DFT results

F3 O3 Ra2 V1 (#8) by r2SCAN meta-GGA → formation energy per atom -3.42 eV/atom
F1 O1 Y1 (#166), spin-unpolarized by HSE06+D3 → theoretical smallest direct gap 6.69 eV, D_calc 5.18 g/cm3 [experimental value: F1 O1 Y1 (phase not stated): density 5.18 g/cm³]
Co1 F4 Li1 (#4) by r2SCAN meta-GGA → maximal altermagnetic spin-splitting energy 0.20 eV, mean altermagnetic band splitting 0.027 eV, stabilization energy of the best altermagnetic state over the best non-altermagnetic state 0.0 meV per magnetic atom
Co3 O4 (#23) by r2SCAN+U → net magnetic moment μ 0.00 Bohr magnetons per atom
N4 Ti3 (#139) by r2SCAN meta-GGA → formation energy per atom -1.50 eV/atom
Al1 Cu2 Li1 P2 (#72) by vdW-DF3-opt2 → D_calc 3.49 g/cm3
Cu1 Na1 S1 (#129) by r2SCAN+rVV10 → cell volume per atom 16.3 A^3/atom
F6 Li1 Lu1 Rb2 (#166) by HSE06 hybrid DFT → theoretical smallest direct gap 8.37 eV, D_calc 4.66 g/cm3, ΔE vs. competing phases 27 meV atom⁻¹
Ag1 O2 Rb1 (#63) by r2SCAN+rVV10 → formation energy per atom -0.78 eV/atom
K3NiF6 (C2/m) by r2SCAN+U → formation energy per atom -2.64 eV/atom
Al1 O4 P1 (#5), temperature: 1200 by PET-MAD, by classical dynamics at 300 K → linear thermal expansion coefficient at 300 K from molecular dynamics with a universal interatomic potential -2.3 ppm/°C
Ag2 Ni15 Y2 (#166) by r2SCAN meta-GGA → maximum local magnetic moment 0.55 μ_B, saturation magnetisation μ_0M_s 0.33 T, absolute value of the spin polarization at EF 70 %, ferromagnetic stabilization energy relative to the lowest competing magnetic order 26 meV per magnetic atom
Cs1 F4 Hg2 Rb3 (#99) by r2SCAN meta-GGA → theoretical energy gap 1.79 eV
Al1 Te2 Tl1 (#119) by r2SCAN+rVV10 → formation energy per atom -0.47 eV/atom
O7 S1 Te2 (#31) by r2SCAN meta-GGA → net magnetic moment μ 0.00 Bohr magnetons per atom
C1 Ca3 N2 Te2 (#12) by r2SCAN meta-GGA → theoretical energy gap 2.30 eV
Ag1 Te3 (#5) by r2SCAN meta-GGA → formation energy per atom 0.02 eV/atom
Mn2PN3 (P1) by r2SCAN+rVV10 → net magnetic moment μ 1.67 Bohr magnetons per atom
Li3 S4 Sb1 (#31) by r2SCAN+rVV10 → cell volume per atom 21.6 A^3/atom
Mn1 N1 Sr1 (#129) by r2SCAN meta-GGA → D_calc 4.67 g/cm3, ΔE vs. competing phases 191 meV atom⁻¹, cohesive energy per atom 3.77 eV/atom, electronic DOS g(EF) 0.11 per eV per atom
Ga1 Mn3 Ni1 Zn1 (#156) by r2SCAN meta-GGA → net magnetic moment μ 2.03 Bohr magnetons per atom
As1 Fe1 Mg1 O5 (#15) by PBE+U → theoretical energy gap 1.78 eV
Cl4 Sn1 V1 (#24) by PBE+U → maximum local magnetic moment 2.51 μ_B, saturation magnetisation μ_0M_s 0.00 T, ferromagnetic stabilization energy relative to the lowest competing magnetic order -8 meV per magnetic atom
Al2 Se4 Zn1 (#82) by r2SCAN meta-GGA → formation energy per atom -0.99 eV/atom
Cs1 F4 Ni1 (#88) by r2SCAN+U → theoretical energy gap 2.98 eV
Ca1 F8 Li1 Pa1 (#82) by r2SCAN meta-GGA → formation energy per atom -3.95 eV/atom
Ir1 Os2 U2 (#63) by r2SCAN meta-GGA → net magnetic moment μ 0.01 Bohr magnetons per atom
Bi9 Gd2 Mn7 (#164) by r2SCAN+rVV10 (remark: the magnetic order is undecided) → net magnetic moment μ 2.31 Bohr magnetons per atom
LaOBr (P4/nmm) by r2SCAN+rVV10 → net magnetic moment μ 0.00 Bohr magnetons per atom
Au1 C1 Na1 O3 (#193) by DD-r2SCANH with spin-orbit coupling → DD-r2SCANH minimum direct gap minus fundamental gap 0.00 eV
O6 Pa1 Ra2 Sc1 (#225) by GGA-PBE → cell volume per atom 16.4 A^3/atom
As3 Cd4 Rb1 (#123), temperature: 300, doping: 20 by a constant relaxation time in r2SCAN with spin-orbit coupling → Seebeck coefficient at 300 K and an electron concentration of 10²⁰ cm⁻³ in the constant relaxation time approximation -84 μV K⁻¹, thermopower at 300 K for hole doping of 10²⁰ cm⁻³ within the constant scattering time approximation 99 μV K⁻¹